{"compound": "barium gold oxide Ba6Au2O", "space_group": "P21/c", "method": "r2SCAN", "Ba 5p electron count per atom (filled states)": 6.0, "DOS-weighted average of E − EF over occupied Ba 5p states [eV]": -14.45, "Au 5d electron count per atom (filled states)": 9.8, "DOS-weighted average of E − EF over occupied Au 5d states [eV]": -4.60, "O 2p electron count per atom (filled states)": 5.3, "DOS-weighted average of E − EF over occupied O 2p states [eV]": -3.88}